The reaction [C6H6N]* + W(CO)6 → [C6H6N]W(CO)5* + CO at a full inhibitor layer of aniline (bound by aniline → C6H6N* + ½ H2; 4.5 per nm²) on clean (100) surface of TiN (1.78 nm² cell, gas at 10 Pa) was studied in transition-state theory on rev-vdW-DF2//r²SCAN+rVV10 (remark: not checked against measurements; from a constrained structure, not a true saddle; its electronic state is in doubt; with estimated vibrations), where its lg(k/s⁻¹) for the reaction starting from the adsorbed state, 250 °C equals -43.4.
Within transition-state theory on optB88-vdW//r²SCAN+rVV10, the reaction [C6H5N]H* + Y(MeCp)3 → [C6H5N]Y(MeCp)2* + MeCpH (Y(MeCp)3 = tris(methylcyclopentadienyl)yttrium) at a full inhibitor layer of aniline (bound by aniline → C6H6N* + ½ H2; 2.7 per nm²) on bare W(110) (1.48 nm² cell, gas at 10 Pa) (remark: not checked against measurements; with estimated vibrations) is found to have a lg(k/s⁻¹) for the reaction starting from the adsorbed state, 250 °C of -4.2.
The reaction [C6H4FN]H* + Ru(EtCp)2 → [C6H4FN]Ru(EtCp)* + EtCpH (Ru(EtCp)2 = bis(ethylcyclopentadienyl)ruthenium) at a full inhibitor layer of FC6H4NH2 (bound by FC6H4NH2 → C6H5NF* + ½ H2; 2.5 per nm²) on clean Ru(0001) (1.57 nm² cell, gas at 10 Pa) was studied in transition-state theory on rev-vdW-DF2//r²SCAN+rVV10 (remark: not checked against measurements; with estimated vibrations), where its lg(k/s⁻¹) for the reaction starting from the adsorbed state, 250 °C equals -10.2.
The reaction Al(iBu)3 → Al(iBu)2* + iBu* (Al(iBu)3 = triisobutylaluminium) on clean Cu(111) (1.48 nm² cell, gas at 10 Pa) was studied in transition-state theory on optB88-vdW//r²SCAN+rVV10 (remark: r2SCAN+rVV10 missed its lab check on sticking probabilities), where its lg(k/s⁻¹) for the reaction starting from the adsorbed state, 250 °C equals 9.8.
The reaction O-[C3H9Si]* + InMe3 → O-InMe2* + [C3H9Si]Me (InMe3 = trimethylindium) at a full inhibitor layer of (dimethylamino)trimethylsilane (bound by SiMe3(NMe2) + H* → SiC3H9* + C2H7N; 2.5 per nm²), less one molecule per cell, on a-HfO$_{2}$ with a surface OH coverage of 6.7 per nm² (1.19 nm² cell, gas at 10 Pa) was studied in transition-state theory on optB88-vdW//r²SCAN+rVV10 (remark: not checked against measurements; one patch of a glass that a learned potential made; with estimated vibrations), where its lg(k/s⁻¹) for the reaction starting from the adsorbed state, 250 °C equals -10.4.
The reaction Hf(OtBu)4 → Hf(OtBu)3* + OtBu* (opening one of the surface's Si-N bonds; Hf(OtBu)4 = tetrakis(tert-butoxo)hafnium) on a-Si$_{3}$N$_{4}$ with 4.3 F/nm² and 4.3 NH/nm² (1.16 nm² cell, gas at 10 Pa) was studied in transition-state theory on optB88-vdW//r²SCAN+rVV10 (remark: r2SCAN+rVV10 missed its lab check on sticking probabilities; a higher saddle may lie on the way; crowded by its periodic images; its edge-sharing tetrahedra may be unusually reactive; one patch of a glass that a learned potential made; the slab has a lower form; with estimated vibrations), where its lg(k/s⁻¹) for the reaction starting from the adsorbed state, 250 °C equals 6.4.
The reaction O-H* + Hf(NMe2)4 → O-Hf(NMe2)3* + HNMe2 (Hf(NMe2)4 = tetrakis(dimethylamido)hafnium) at a full inhibitor layer of butanethiol (bound by BuSH + OH* → C4H9S* + H2O; 5.8 per nm²), less one molecule per cell, on hydroxylated h-La$_{2}$O$_{3}$(0001) with 10.0 OH nm⁻² (1.20 nm² cell, gas at 10 Pa) was studied in transition-state theory on optB88-vdW//r²SCAN+rVV10 (remark: not checked against measurements; from a constrained structure, not a true saddle; the slab has a lower form; the surface has many forms, and lower ones may exist; with estimated vibrations), where its lg(k/s⁻¹) for the reaction starting from the adsorbed state, 250 °C equals -44.0.
Within transition-state theory on rev-vdW-DF2//r²SCAN+rVV10, the reaction O-[C6H15Si]* + Ru(EtCp)2 → O-Ru(EtCp)* + [C6H15Si]EtCp (Ru(EtCp)2 = bis(ethylcyclopentadienyl)ruthenium) at a full inhibitor layer of (tert-butyl)(dimethylamino)dimethylsilane (bound by SiMe2(tBu)(NMe2) + H* → SiC6H15* + C2H7N; 2.1 per nm²) on amorphous SiO2 with 4.1 OH per nm² (1.45 nm² cell, gas at 10 Pa) (remark: not checked against measurements; from a constrained structure, not a true saddle; one patch of a glass that a learned potential made; the slab has a lower form; with estimated vibrations) is found to have a lg(k/s⁻¹) for the reaction starting from the adsorbed state, 250 °C of -48.5.